Calculated properties

At the DFT-r2SCAN level, orthorhombic ZnCu2SiS4 (Ama2) shows a hole effective mass (harmonic mean over directions) of 0.603 m_0.
According to DFT-r2SCAN, hexagonal Ga2Al2BaO7 (P63/m) (at 3 GPa) has a hole effective mass (harmonic mean over directions) of 2.226 m_0.
At the DFT-PBEsol level, tetragonal MoW3O12 (I4mm) (+2% biaxial strain in the (110) plane) (remark: doubtful) shows a hole effective mass (harmonic mean over directions) of 1.639 m_0.
According to DFT-r2SCAN, orthorhombic CdTlKSiS4 (I222) has a hole effective mass (harmonic mean over directions) of 1.382 m_0.
At the DFT-r2SCAN level, Ca2NbN3 (C2/c) (-1% biaxial strain in the (010) plane) (remark: doubtful) shows a hole effective mass (harmonic mean over directions) of 1.905 m_0.
At the DFT-r2SCAN level, monoclinic Sn4MgSr3Ba4 (Pm) shows a hole effective mass (harmonic mean over directions) of 1.104 m_0.
According to DFT-PBEsol, LiAgSc2Se4 (I-4) has a hole effective mass (harmonic mean over directions) of 1.765 m_0, a Voigt–Reuss–Hill shear modulus of 7.48 GPa, a modulus of elasticity (Hill average) of 21.15 GPa, an elastic stiffness coefficient c11 of 46.29 GPa and an elastic stiffness coefficient c12 of 36.24 GPa.
At the DFT-r2SCAN level, AgNaIn2S4 (I-42m) (remark: doubtful) shows a hole effective mass (harmonic mean over directions) of 0.655 m_0.
At the optPBE-vdW level, rhombohedral Ag2ScNaCl6 (R3) (at 1.5 GPa) shows a hole effective mass (harmonic mean over directions) of 3.896 m_0.
At the mBEEF level, Ca2MgO3 (P-3m1) shows a hole effective mass (harmonic mean over directions) of 1.006 m_0.
According to DFT-r2SCAN, monoclinic Bi4Sc2Ba3 (C2/m) (+1.5% biaxial strain in the (100) plane) has a hole effective mass (harmonic mean over directions) of 0.513 m_0, a ΔE vs. the undeformed cell of 2.054 meV per atom and a mean in-plane stress σ∥ (positive = tensile) of 0.614 GPa.
According to r2SCAN+D3(BJ), monoclinic C12H8AgN5Te3 (C2) has a hole effective mass (harmonic mean over directions) of 0.673 m_0.